DFT results

HfZr3N4 (R-3m) by r2SCAN → ρ(300 K) 17.0 uOhm cm
Y4P3S (I4/mmm) by r2SCAN+rVV10 → lowest plasma energy E_p over electric-field directions 3.80 eV, intermediate principal plasma energy normalized to the largest 1, solar absorptivity of a planar surface 61 %, light transmittance τ_v of a layer of thickness 10 nm under daylight illumination 53 %, plasmonic figure of merit −ε′/ε″ at 1550 nm 4.06, 1550 nm reflectivity 90 %
rhombohedral CaMnTe₂ (R3̄m) by r2SCAN+DMFT at 600 K with no U on the anions → DMFT absorption onset (α = 5 μm⁻¹) in the insulating state 2.8 eV, α_sol (200 nm film, DMFT) 12.9 %, absorption coefficient at a wavelength of 633 nm from dynamical mean-field theory 0.0 per μm, 633 nm optical reflectivity within DMFT 22 %, calculated paramagnetic bandgap E_g in the dynamical mean-field theory optics calculation 2.1 eV
orthorhombic CaY₂Se₂S₂ (Pnma) by r2SCAN+rVV10 → formation energy -2.33 eV atom⁻¹
(112̄3) hexagonal Ca₂Au₇Al₃ surface (P6̄m2) by r2SCAN → surface energy γ 0.75 J m⁻²
monoclinic NiWO₄ by Boltzmann equation in the hybrid HSE06 → proportion of κ_lat carried by interband phonon tunnelling at 300 K in HSE06 3.89 %, mode-averaged phonon linewidth normalized by frequency at 300 K with the HSE06 hybrid functional 1.8 %
cubic TiW (Fd3̄m) by r2SCAN → density ρ 11.94 g cm⁻³, energy above the lowest-energy combination of other phases 37 meV/atom, cohesion energy 6.34 eV atom⁻¹, N(E_F) 1.38 per eV per atom
orthorhombic Cu₂MgSiSe₄ (Pmn2₁) by DD-RSH-CAM with spin-orbit coupling → calculated energy gap 2.72 eV